DFT results

Sn5S3Se6Te [P3m1, no. 156] was studied in N12, where its density of states within about 0.4 eV of the Fermi energy equals 0.181 states/eV per atom. Within SCAN+rVV10, Mn2IrCo2AuAl2 [Imma] is found to have a density of states within about 0.4 eV of the Fermi energy of 0.327 states/eV per atom, a DOS spin polarization near E_F of 47.35 % and a maximum local spin moment of 3.578 μ_B. Within DFT (PBEsol), Zr3Sn [I-4, no. 82] is found to have a density of states within about 0.4 eV of the Fermi energy of 1.050 states/eV per atom. Within rev-vdW-DF2, Hf3Ti2Se9Te [P3m1, no. 156] (at 4.5 gigapascals) is found to have a density of states within about 0.4 eV of the Fermi energy of 0.281 states/eV per atom. Mg3HfTi2Pd6 [Cmmm, no. 65] was studied in r2SCAN+rVV10, where its density of states within about 0.4 eV of the Fermi energy equals 0.737 states/eV per atom. Within HSE06 hybrid DFT, Si2SbTe2Se [Pm, no. 6] is found to have a density of states within about 0.4 eV of the Fermi energy of 0.187 states/eV per atom. Within DFT (PBEsol), MgZrPd2 [I-4m2] is found to have a density of states within about 0.4 eV of the Fermi energy of 0.723 states/eV per atom and an energy relative to the P4/mmm ordering of 23.05 meV per atom. Within r2SCAN meta-GGA, FeSi5 [I4/mcm, no. 140] (-3% isotropic strain within the (001) plane) is found to have a density of states within about 0.4 eV of the Fermi energy of 0.461 states/eV per atom, a total energy per atom referenced to zero strain of 25.62 meV per atom and a ⟨σ_∥⟩ (tension positive) of -11.06 GPa. Ru2Co3Si10 [R-3m, no. 166] was studied in vdW-DF-C09, where its density of states within about 0.4 eV of the Fermi energy equals 0.393 states/eV per atom. Within r2SCAN-L, SrY2S3 [P-3m1, no. 164] (P3m1 configuration, 33% heteroatomic pairs) (remark: doubtful: a label or description may not fit the structure that was computed) is found to have a density of states within about 0.4 eV of the Fermi energy of 0.365 states/eV per atom. Within DFT (PBEsol), Ti10Mn8FeCo [I4/mmm, no. 139] (remark: doubtful) is found to have a density of states within about 0.4 eV of the Fermi energy of 1.063 states/eV per atom. La2Pt8P [Amm2] (+0.8% uniaxial strain along [100]) was studied in rMS-RPBEl, where its density of states within about 0.4 eV of the Fermi energy equals 0.453 states/eV per atom. Ta2TiSi3C6 [P3m1, no. 156] (+3% isotropic strain within the (11-20) plane) was studied in r2SCAN meta-GGA (remark: doubtful: the average over energy may be far from the value at the Fermi level itself, and can even change the other way), where its density of states within about 0.4 eV of the Fermi energy equals 0.292 states/eV per atom. AgSb2Br12 [P-1, no. 2] (+2.4% biaxial (001) strain at constant perpendicular cell length) was studied in HISS, where its density of states within about 0.4 eV of the Fermi energy equals 0.189 states/eV per atom. Nb2CN [P-3m1, no. 164] (+1.5% isotropic strain within the (10-10) plane) was studied in rSCAN, where its density of states within about 0.4 eV of the Fermi energy equals 0.385 states/eV per atom. PbRuO3 [P63/mmc, no. 194] (constrained to the BaRuO3 lattice) was studied in r2SCAN meta-GGA, where its density of states within about 0.4 eV of the Fermi energy equals 0.288 states/eV per atom, its DOS spin polarization near E_F equals -74.93 % and its maximum local spin moment equals 1.428 μ_B. Fe2Ni12InGa [I4/mmm] was studied in DFT (PBEsol), where its density of states within about 0.4 eV of the Fermi energy equals 0.824 states/eV per atom, its DOS spin polarization near E_F equals -36.03 % and its maximum local spin moment equals 2.810 μ_B. MnCu14Ge [P4/mmm, no. 123] was studied in mTASK, where its density of states within about 0.4 eV of the Fermi energy equals 0.272 states/eV per atom, its DOS spin polarization near E_F equals 1.41 % and its maximum local spin moment equals 4.318 μ_B. LiMgAu8Zn2Ga4 [I4/mmm, no. 139] was studied in DFT (PBEsol), where its density of states within about 0.4 eV of the Fermi energy equals 0.253 states/eV per atom. ordered Sr0.5Ca0.5Se2 [Imma, no. 74] was studied in HSE06 hybrid DFT, where its density of states within about 0.4 eV of the Fermi energy equals 0.273 states/eV per atom. Ir4Cu5Al3 [P3m1, no. 156] was studied in HSE06 hybrid DFT, where its density of states within about 0.4 eV of the Fermi energy equals 0.333 states/eV per atom. Pd2AuCuSn4 [P312] was studied in vdW-DF3-opt2, where its density of states within about 0.4 eV of the Fermi energy equals 0.388 states/eV per atom. Hf3Ti2Se7Te3 [P3m1, no. 156] was studied in vdW-DF-C09, where its density of states within about 0.4 eV of the Fermi energy equals 0.345 states/eV per atom. CV2 [Pbcn] (at 2.5 GPa) was studied in HSE06 hybrid DFT, where its density of states within about 0.4 eV of the Fermi energy equals 0.341 states/eV per atom. Within PBEsol+D3(BJ), AgInS [Ima2] is found to have a density of states within about 0.4 eV of the Fermi energy of 0.266 states/eV per atom. Within DFT (PBEsol), Ni2PtMn [Pmmm] is found to have a density of states within about 0.4 eV of the Fermi energy of 1.445 states/eV per atom, a highest Γ-point phonon frequency of the simulation cell of 253.8 cm^-1 and a maximum local spin moment of 3.120 μ_B. FeSnPb [Ima2, no. 46] (spin-unpolarized) was studied in DFT (PBEsol), where its density of states within about 0.4 eV of the Fermi energy equals 1.264 states/eV per atom and its relative energy vs. the run started from ferromagnetic order equals 257.5 meV per Fe atom. ScCu7O12 [Im-3] (+1.5% biaxial strain in the (110) plane) was studied in DFT (PBEsol), where its density of states within about 0.4 eV of the Fermi energy equals 0.451 states/eV per atom, its total energy per atom referenced to zero strain equals 3.248 meV per atom and its ⟨σ_∥⟩ (tension positive) equals 4.181 GPa. Within DFT (PBEsol), Pt4Rh2NiAl7 [C2/m, no. 12] is found to have a density of states within about 0.4 eV of the Fermi energy of 0.411 states/eV per atom. Within BEEF-vdW, PtBiS [P213] is found to have a density of states within about 0.4 eV of the Fermi energy of 0.451 states/eV per atom, a Hill-averaged shear modulus G_H of 28.03 GPa, a Young's modulus (Voigt–Reuss–Hill average) of 75.69 GPa, a second-order elastic constant C11 of 128.8 GPa, a second-order elastic constant C12 of 62.03 GPa and a second-order elastic constant C44 of 24.93 GPa. TiAlTa2O8 [P2] was studied in r2SCAN meta-GGA, where its density of states within about 0.4 eV of the Fermi energy equals 0.195 states/eV per atom, its DOS spin polarization near E_F equals 72.85 % and its maximum local spin moment equals 0.730 μ_B. Within rev-vdW-DF2, Hf2ZrMoSe8 [C2/m, no. 12] is found to have a density of states within about 0.4 eV of the Fermi energy of 0.470 states/eV per atom, a DOS spin polarization near E_F of 8.01 % and a maximum local spin moment of 0.389 μ_B.